Q: What does r2SCAN meta-GGA give for AgLa2PdZn4 (Amm2, #38)?
A: The width of hyperbolic range is 0.00 eV and the mean interband ε2 from 800 to 2500 nm is 40.

Task: estimate the r2SCAN+U result for MgNb4O12V (P1, #1).
Answer: energy above hull 98 meV/atom and density 4.85 g/cm³